First-principles data

Within r2SCAN on HSE06 geometries, a Cu dopant on a Hf site (Cu_{Hf}) in monoclinic HfO2 (space group P21/c, #14) (charge +1, spin 1, about C1 symmetry, nucleus: Cu with 4 O at 1.80 to 1.84 Å, part of the defect, 1.84 Å from the atom with the most spin) (remark: a lower, rearranged state exists; the ground state is unsure) is found to have a net spin on the atom (in its Voronoi cell) of 0.037 electrons. Within PBEsol on HSE06 geometries, Sn on Si's site next to interstitial F in alpha-quartz SiO2 (space group P3221) (charge 0, spin 1/2, about C1 symmetry, nucleus: Si with 4 O at 1.60 to 1.62 Å, 3.98 Å from the atom with the most spin) (remark: HSE06, which gave the structure, may spread the hole too far) is found to have a net spin on the atom (in its Voronoi cell) of 0.000 electrons.